DFT results

## ligand detachment on Al-terminated Ni$_2$Al$_3$(10$\bar{1}$1) (Al(CH$_3$CH(CH$_2$)CH$_3$) → Al + CH$_3$CH(CH$_2$)CH$_3$, all species adsorbed)
optB88-vdW//rev-vdW-DF2 results
remark: the same calculation in rev-vdW-DF2 missed its lab check
activation barrier from the adsorbed reactant: 0.92 eV

## the reaction CH3CH2I* → CH2CH2I* + H* on Rh(111) precovered with 5.0 I per nm², 1.01 nm² cell
optB88-vdW//rev-vdW-DF2 results
remark: the same calculation in rev-vdW-DF2 missed its lab check on clean surfaces' barriers
activation barrier from the adsorbed reactant: 1.22 eV
energy of the transition state relative to the gas-phase reactant: 0.60 eV
energy of the transition state less that on the clean surface, both relative to the gas: 1.72 eV

## reaction Zr(CH3O)(MeCp)2(CH3)* → Zr(CH3O)(MeCp)2(CH2)* + H* on Si-terminated ZrSi2(021) (axes c < a < b)
RPBE//rev-vdW-DF2 results
activation barrier from the adsorbed reactant: 1.01 eV
energy of the transition state relative to the gas-phase reactant: 1.07 eV

## elementary step *SiHBr → *SiBr + *H on tetragonal-phase MoSi$_2$(110) with mixed Mo/Si termination
r2SCAN+rVV10//rev-vdW-DF2 results
remark: the same calculation in rev-vdW-DF2 missed its lab check; only an estimate, as no saddle converged
activation barrier from the adsorbed reactant: 0.63 eV

## reaction Hf(NH3)(Cp)* → Hf(NH3)* + (Cp)* on Hf/N-terminated HfN(100)
r2SCAN+rVV10//rev-vdW-DF2 results
remark: the same calculation in rev-vdW-DF2 missed its lab check; only an estimate, as no saddle converged
activation barrier from the adsorbed reactant: 1.77 eV

## the reaction Rh(CH2CHCH2)(CO)2* → Rh(CH2CHCH)(CO)2* + H* on Si-terminated MnP-type RhSi(011) (axes b < a < c) precovered with 12.6 H per nm², 1.58 nm² cell
optB88-vdW//rev-vdW-DF2 results
remark: the same calculation in rev-vdW-DF2 missed its lab check on clean surfaces' barriers; the layer rearranges into a higher form than its reference, and a lower one may exist
activation barrier from the adsorbed reactant: 2.01 eV
energy of the transition state relative to the gas-phase reactant: 0.52 eV
energy of the transition state less that on the clean surface, both relative to the gas: 1.85 eV

## surface reaction CH$_3$N(CH$_2$)CHCH(O)N(CH$_3$)CH$_3$_ads → CH$_3$N(CH)CHCH(O)N(CH$_3$)CH$_3$_ads + H_ads on single-crystal Co(0001)
rev-vdW-DF2 results
remark: this method missed its lab check
activation barrier from the adsorbed reactant: 0.39 eV

## the reaction Co(iPr-dad)2* → Co(CH3CH(CH3)NCHCNCH(CH3)CH3)(iPr-dad)* + H* on Co/Si-terminated CoSi2(110), iPr-dad: 1,4-diisopropyl-1,4-diazabutadiene
optB88-vdW//rev-vdW-DF2 results
remark: the same calculation in rev-vdW-DF2 missed its lab check
activation barrier from the adsorbed reactant: 0.79 eV
energy of the transition state relative to the gas-phase reactant: -1.08 eV

## the reaction HCOOH* → HCOO* + H* on Ru(0001) precovered with 4.9 C2H5 per nm², 1.02 nm² cell
optB88-vdW//rev-vdW-DF2 results
remark: the same calculation in rev-vdW-DF2 missed its lab check on clean surfaces' barriers; the layer has a lower arrangement that the search missed; the search may have missed a lower arrangement of the layer
activation barrier from the adsorbed reactant: 0.27 eV
reverse activation barrier from the separately adsorbed products: 1.57 eV
energy of the transition state less that on the clean surface, both relative to the gas: 0.07 eV

## reaction Ni(EtCp)* → Ni(cyclo[C(CHCH3)CHCHCHCH])* + H* on Ni/Si-terminated NiSi(010) (axes b < a < c)
rev-vdW-DF2 results
remark: this method missed its lab check; the barrier may be too low, as DFT didn't follow the whole path
activation barrier from the adsorbed reactant: 0.69 eV

## reaction Al(Me-amd)I2* → AlI2* + Me-amd* on Al/Cu-terminated θ-CuAl2(101), Me-amd: N,N'-dimethylacetamidinate
RPBE//rev-vdW-DF2 results
activation barrier from the adsorbed reactant: 0.34 eV
energy of the transition state relative to the gas-phase reactant: 0.26 eV

## splitting of chemisorbed COH into adsorbed CO and a hydrogen adatom on Al-terminated NiAl(100)
RPBE//rev-vdW-DF2 results
remark: only an estimate, as no saddle converged
activation barrier from the adsorbed reactant: 1.04 eV